DFT results

crystal	symmetry	system	theory	remark	result
Mo<sub>6</sub>Fe<sub>7</sub> mu phase	-	-	HSE12	-	calculated band gap 0.0 eV
Co2Ni3	I4/mmm	on the lattice of Rh2Ni3	PBEsol	doubtful	magnetic moment 1.1 μB/atom
SeO<sub>2</sub>Cl<sub>2</sub>	Fdd2, #43	at 2 GPa	rev-vdW-DF2	-	volume 20 Å³/atom
Ge<sub>2</sub>ZrF<sub>8</sub>	C2/m, #12	-0.5% uniaxial strain along [010]	r2SCAN+rVV10	doubtful	electron effective mass 1.72 m_e